Ti (Fm-3m), (110) surface, 5.7 Å film / PBEsol / N(E) within ~0.2 eV of E<sub>F</sub>: 1.808 states/eV per atom
TaW2 (Fmmm), (001) surface, 13.5 Å film / PW91 / N(E) within ~0.2 eV of E<sub>F</sub>: 0.603 states/eV per atom
TiZrSi<sub>2</sub> (Pmn2<sub>1</sub>, orthorhombic) / r²SCAN / N(E) within ~0.2 eV of E<sub>F</sub>: 0.263 states/eV per atom
η2-CuAl(100) surface, 6.0 Å film / r²SCAN (remark: doubtful) / N(E) within ~0.2 eV of E<sub>F</sub>: 0.352 states/eV per atom
MoW (Cmmm, orthorhombic) / revPBE / N(E) within ~0.2 eV of E<sub>F</sub>: 0.528 states/eV per atom / average v<sub>F</sub>: 7.842 10⁵ m/s
CsCl-type AgLi(110) surface, 11.2 Å film / r²SCAN (remark: doubtful) / N(E) within ~0.2 eV of E<sub>F</sub>: 0.296 states/eV per atom
B11 TiAg (P4/nmm) / PBE / N(E) within ~0.2 eV of E<sub>F</sub>: 0.478 states/eV per atom
NiPt<sub>2</sub>(0001) surface (P-3m1, trigonal), 19.4 Å film / PBE / N(E) within ~0.2 eV of E<sub>F</sub>: 1.387 states/eV per atom / spin polarisation in the vicinity of the Fermi level: -52.00 % / largest local spin magnetic moment μ<sub>spin</sub>: 0.923 Bohr magnetons
rock-salt zirconium(IV) carbide (Fm-3m, cubic) / PBE / N(E) within ~0.2 eV of E<sub>F</sub>: 0.154 states/eV per atom / average v<sub>F</sub>: 5.605 10⁵ m/s
WNbTe4 (Pmn2_1), nanosheet, number of layers: 2 / LDA / N(E) within ~0.2 eV of E<sub>F</sub>: 0.421 states/eV per atom
copper(111) surface (Fm-3m, cubic), 8.2 Å film / PBE / N(E) within ~0.2 eV of E<sub>F</sub>: 0.343 states/eV per atom
C40 TaSi2 (P6222), (0001) surface, 11.0 Å film / r²SCAN / N(E) within ~0.2 eV of E<sub>F</sub>: 0.685 states/eV per atom
hcp hafnium metal(10-10) surface (P6<sub>3</sub>/mmc, hexagonal), 11.1 Å film / r²SCAN / N(E) within ~0.2 eV of E<sub>F</sub>: 1.278 states/eV per atom
WMo2N3 (P-6m2), (11-20) surface, 7.1 Å film / PBE / N(E) within ~0.2 eV of E<sub>F</sub>: 0.601 states/eV per atom
Sn3Ge2 (P4/mbm), (100) surface, 4.0 Å film / PBE / N(E) within ~0.2 eV of E<sub>F</sub>: 0.462 states/eV per atom
TaTiRu2 (P4/mmm) / PBE / N(E) within ~0.2 eV of E<sub>F</sub>: 0.826 states/eV per atom / average v<sub>F</sub>: 2.969 10⁵ m/s
strontium iron arsenide(101) surface (I4/mmm, tetragonal), 7.5 Å film / r²SCAN (remark: doubtful) / N(E) within ~0.2 eV of E<sub>F</sub>: 0.781 states/eV per atom
TiZrAs<sub>2</sub>Br<sub>2</sub> (P2/m, monoclinic), free-standing 2D crystal, 2 layers / PBE+D3(BJ) (remark: doubtful: the k-mesh, or the interpolation on it, may be too coarse) / N(E) within ~0.2 eV of E<sub>F</sub>: 0.357 states/eV per atom
vanadium(IV) oxide(R), (100) facet, 11.3 Å film / PBEsol / N(E) within ~0.2 eV of E<sub>F</sub>: 0.473 states/eV per atom / spin polarisation in the vicinity of the Fermi level: 81.44 % / largest local spin magnetic moment μ<sub>spin</sub>: 0.913 Bohr magnetons
SnVS<sub>4</sub> (P2/m, monoclinic), free-standing 2D crystal, 1 layer / LDA / N(E) within ~0.2 eV of E<sub>F</sub>: 0.470 states/eV per atom / spin polarisation in the vicinity of the Fermi level: 44.59 % / largest local spin magnetic moment μ<sub>spin</sub>: 0.659 Bohr magnetons
PbZnSc<sub>2</sub>(110) surface (P4/mmm, tetragonal), 7.4 Å film / PBEsol / N(E) within ~0.2 eV of E<sub>F</sub>: 1.004 states/eV per atom
Zr2CN (R-3m), (11-20) surface, 9.8 Å film / PBEsol / N(E) within ~0.2 eV of E<sub>F</sub>: 0.405 states/eV per atom
(100)-oriented CoFeTe2 surface (Imm2), thickness t = 7.9 Å / RPBE (remark: doubtful) / N(E) within ~0.2 eV of E<sub>F</sub>: 0.795 states/eV per atom / spin polarisation in the vicinity of the Fermi level: -11.77 % / largest local spin magnetic moment μ<sub>spin</sub>: 2.001 Bohr magnetons
bcc columbium(110) surface, 6.9 Å film / LDA / N(E) within ~0.2 eV of E<sub>F</sub>: 1.270 states/eV per atom